Compound & Case & Functional & Remark & Preferred charge state in the p-type limit (Fermi level at the GaN VBM) [e] & Lowest-energy charge state with the Fermi level at the GaN CBM [e] \\
\hline
Fe on Ga's site with added H near the interface of Si3N4 on the polar faces of GaN & depth 3.2 Å in the GaN, Ga-polar (0001) face against Si$_{3}$N$_{4}$, interface 1 & r2SCAN meta-GGA & one site in one model; shallow levels aren't counted; its depth differs with its charge & 1 & 0.00 \\
an O vacancy with added F near the interface of SiO2 on the polar faces of GaN & 1.4 Å into the amorphous SiO2 from interface 2, the N face, (000-1), of GaN against SiO2 & TASK & one site in one model; shallow levels aren't counted; its depth differs with its charge & 1 & -1 \\